DFT results

DD-PBE0 run on an O vacancy holding one H in amorphous In-Sn oxide (In:Sn = 1:1), mean over sites (remark: a learned potential made the glass; not checked against measurements) finished: H incorporation energy per atom in the vacancy, referenced to H₂ gas, charge 0 when empty and +1 when filled, Fermi level at the CBM (negative is favorable) = -0.04 eV, H incorporation energy per atom in the vacancy, referenced to H₂ gas, charge +2 when empty and +1 when filled, Fermi level at the CBM (negative is favorable) = -0.57 eV